DFT results

Formula & Space group & Theory & Remark & Energy of formation [eV per atom] \\
\hline
ScRhCu2 & P4/mmm & hybrid DFT (HSE06) & doubtful: it includes the strain energy of another functional's geometry & -0.55 \\